First-principles data

rhombohedral RuPt2Al4 in #166, +2% uniaxial deformation along [0001], cell otherwise fixed by v2-sregTM → mean density of states in a window of roughly ±0.2 eV centred on EF 0.261 states/eV per atom
orthorhombic LiTlI2 in #63 by DFT-PBEsol → average volume per atom 35.1 A^3/atom